Simulation summary

Si2BP in I-42d, (001) surface, ending in BP over 2 Si, from the bulk band edges; DFT-r2SCAN; ionization potential: 5.2 eV
AgNiSbS3 in #19, Te_Sb; r2SCAN with HSE06 band edges; emission linewidth at room temperature for hole capture by the 0 charge state: 0.20 eV
Ba3Si2B6O16 in #2, Si_B, 2i site at (0.32, 0.76, 0.3), under the growth conditions most favorable for the defect; r2SCAN with HSE06 band edges; defect formation energy at mid-gap: 0.34 eV
K3AlP2 in #2, V_Al, 2i site at (0.35, 0.22, 0.57), under the growth conditions most favorable for the defect; r2SCAN+rVV10 with HSE06 band edges (remark: further charges may be stable); defect formation energy at mid-gap: 1.26 eV
ZnGeP0.5As1.5 in #122, random alloy; DFT-HSE06; computed energy gap: 1.3 eV
(10-14) NdAuSb surface in #194, Au-terminated, with Sb beneath; DFT-r2SCAN; γ_surf: 0.8 J/m^2
SrAu3In3 in Pmmn, (001) surface, ending in Au over 2 In; DFT-r2SCAN; work function: 4.3 eV
CuBSe2 in #33, B_i; r2SCAN with HSE06 band edges (remark: further charges may be stable); zero-phonon line for electron capture in charge state +1: 1.49 eV; structural relaxation energy after a defect of charge +1 captures an electron: 0.13 eV; mean phonon energy ħω for electron capture at q = +1: 49 meV; Huang–Rhys factor (lower bound) for electron capture in the +1 charge state: 2.6; classical barrier for nonradiative electron capture in the +1 charge state: 3.56 eV; PL peak position for radiative electron capture by the +1 charge state: 1.36 eV
indium(III) selenide in #9, N_Se, 4a site at (0.14, 0.27, 0.9); r2SCAN+rVV10 with HSE06 band edges (remark: further charges may be stable); transition level ε(0/-1) measured from the VBM: 0.38 eV; transition level ε(0/-1) measured down from the CBM: 1.10 eV
TiTeSe4 in #12; r2SCAN+rVV10; monolayer ionization energy: 5.43 eV; electron affinity E_EA of the free-standing monolayer: 5.04 eV; out-of-plane distance between a layer's outermost nuclei: 3.14 angstrom; center-to-center distance between adjacent layers in the bulk: 6.06 angstrom; shortest interlayer contact: 3.57 angstrom
LaTi2Al20 in Fd-3m, (111) surface, ending in 3 Al over TiAl3 and, on the other side, ending in La over 3 Al; DFT-r2SCAN; average surface formation energy: 1.15 J/m^2; average of the principal surface stresses (mean of both faces, tension positive): 2.1 N/m
wurtzite zinc oxide in #186, V_O; DFT-HSE06; metastable transition level ε(+2/+1) measured from the VBM: 1.90 eV; metastable transition level ε(+2/+1) measured down from the CBM: 0.63 eV; metastable transition level ε(+1/0) measured from the VBM: 1.36 eV; metastable transition level ε(+1/0) measured down from the CBM: 1.17 eV
(11-20) 8H-silicon carbide surface, SiC-terminated, with SiC beneath; DFT-r2SCAN; computed surface gap: 0.94 eV
La2O2(SO4) in C2/c, C on O's site, site 8f at 0.09 0.37 0.79; r2SCAN with HSE06 band edges (remark: further charges may be stable); emission linewidth at room temperature for hole capture by the -2 charge state: 0.72 eV
(110) Sr2V3O8 surface in #12, O-terminated, with O and SrV beneath, from the bulk band edges; DFT-HSE06; ionization potential: 5.5 eV
beta-dicalcium silicate, As_Si; r2SCAN with HSE06 band edges; transition level ε(+1/-1) measured from the VBM: 3.83 eV; transition level ε(+1/-1) measured down from the CBM: 2.82 eV